formula; space group; system; method; result
ordered Ge0.5Si0.5O2; No. 44; -; SevenNet-0+D3(BJ) (machine-learned potential); average volume per atom 9 Å3/atom
cubic perovskite CsCdF3; Pm-3m; +3% biaxial strain in the (111) plane; GGA-PBE; ε(0) 11